Simulation summary

compound & symmetry & functional & ΔE_mix vs. C2/m Tl2SnF2Cl4 and C2/m Tl2SnF2Br4 [meV per atom] \\
\hline
Tl2SnF2Br2Cl2 & C2/m & rev-vdW-DF2 & -1.230 \\